Calculated properties

Crystal; Case; Method; Remark; log10 of the uptake rate ratio of Pt(111) to SiO₂ at 250 °C; log10 of the uptake rate ratio of Pt(111) to SiO₂ at 350 °C
bare platinum(111) versus amorphous SiO₂, OH coverage 4.1 nm⁻²; initial uptake of bis(acetylacetonato)dicarbonylruthenium with no inhibitor, precursor gas at 10 Pa; transition-state theory on optB88-vdW//r2SCAN+rVV10 (no better than guessing on published processes); "r2SCAN+rVV10 missed its lab check on sticking probabilities; first steps on ideal surfaces, not a film's selectivity; one patch of a glass that a learned potential made; the slab has a lower form; this approach missed its lab check on selectivity; uptake on Pt(111) may be too high; uptake on SiO2 is rough"; 9.8; 8.8